First-principles data

At the TM level, HfAl2 (No. 191) shows a mean atomic volume of 17.2 Å3/atom. At the r2SCAN-L level, HfCoNiSi3 (No. 160) shows a formation enthalpy of -0.42 eV atom⁻¹. According to PBEsol, LiNbRhIn (F-43m) has a formation enthalpy of -0.39 eV atom⁻¹. According to PBEsol, TiCr2SiC4 (P3m1) has a mean atomic volume of 10.7 Å3/atom. At the r2SCAN level, wurtzite-derived beryllium silicon nitride ((001) biaxial strain, ε = +0.8%) shows a strain energy Es of 1.990 meV per atom and a ⟨σ∥⟩ (tension positive) of 4.707 GPa. At the r2SCAN level, MoNi4 (No. 87) shows a unit-cell edge length a of 5.671 Å, a unit cell dimension c of 3.521 Å, a density ρ of 9.698 g cm⁻³, an average nearest-neighbor distance ⟨dNN⟩ of 2.507 Å, a minimum first-shell coordination distance d_min of Mo of 2.517 Å and a longest Mo bond length in the first coordination shell of 2.537 Å. In experiments on MoNi4 (I4/m), a = 5.73, c = 3.57 Å (D1a). According to r2SCAN, KB2BiO6 (No. 148) (in the KB2SbO6 lattice) has a static dielectric constant κ of 7.9. At the LDA level, Pb2P2Te5 (P-3m1) shows a stiffness matrix element C44 of 51.18 GPa and a Poisson's ratio from the Hill-averaged bulk and shear moduli of 0.236. According to HSE06, TaRu4CN4 (No. 156) has a density of states within about 0.2 eV of the Fermi energy of 0.531 states/eV per atom. At the HSE06 level, Cd3Hg2Zn3S8 (No. 156) ((0001) biaxial strain, ε = -2%) shows a strain component in the direction normal to (0001) of 1.516 %. At the TASK level, LiPbNO (No. 160) shows a directionally averaged hole effective mass (harmonic mean) of 1.293 mₑ. According to vdW-DF3-opt2, In4N2PAs (No. 111) has a mean atomic volume of 21.0 Å3/atom. At the LDA level, TaSnSe2 (No. 187) shows a density of states within about 0.2 eV of the Fermi energy of 0.355 states/eV per atom and an average electron speed at the Fermi level of 5.237 10⁵ m/s. At the EAM (force field) level, MoAu2Cu (No. 123) shows a G_VRH of 33.68 GPa, a VRH Young's modulus of 93.74 GPa, a stiffness matrix element C11 of 205.7 GPa, a stiffness matrix element C12 of 97.25 GPa, a stiffness matrix element C13 of 132.8 GPa and a stiffness matrix element C33 of 162.0 GPa. According to PBEsol+SOC, CoCuAl2 (No. 225) has a density of states within about 0.2 eV of the Fermi energy of 0.520 states/eV per atom. According to r2SCAN, Rb3NbSeTe3 (No. 160) ((0001) biaxial strain, ε = -1.2%) has a lowest zone-center optical phonon frequency (negative if imaginary) of 37.85 cm^-1, a one-third of the trace of the high-frequency dielectric tensor of 4.548 and a direction-averaged n(0) of 2.133. At the BEEF-vdW level, Sb2OSTe (No. 12) shows an effective mass of electrons of 0.32 mₑ. According to r2SCAN, NbCoNiAl (F-43m) (-1% uniaxial strain along [111]) has a mean atomic volume of 13.2 Å3/atom. At the r2SCAN level, Ti6PdPt (No. 200) shows a mean atomic volume of 15.9 Å3/atom. According to MS1, CuSn2 (No. 140) (in the AgSn2 lattice) has a density of states within about 0.2 eV of the Fermi energy of 0.429 states/eV per atom. At the PBEsol level, Tl4IrO4 (No. 12) shows a transverse sound velocity vt of the polycrystalline aggregate of 1.052 km s⁻¹ and a Debye temperature from elastic wave velocities of 129.5 K. According to LDA, B2 CoGa (Pm-3m) (+1% uniaxial strain along [001]) has a strain energy Es of 0.252 meV per atom and a uniaxial stress (tension positive) of 0.738 GPa. According to r2SCAN, Hf3AgGa2 (No. 123) (remark: without LO-TO splitting) has a top zone-centre optical mode of 204 cm^-1. According to LDA, PdInSn (No. 186) has a formation enthalpy of -0.30 eV atom⁻¹.